| Compound | Case | Theory | ⁶⁹Ga quadrupole coupling constant [MHz] | Voronoi spin population of the atom [electrons] |
|---|---|---|---|---|
| GaN | W-on-Ga substitution (W_Ga), charge +2, spin 1/2, about Cs symmetry, nucleus: Ga with 4 N at 1.92 to 2.01 Å, 3.23 Å from the atom with the most spin | DD-PBE0 on HSE06 geometries | 24.7 | 0.015 |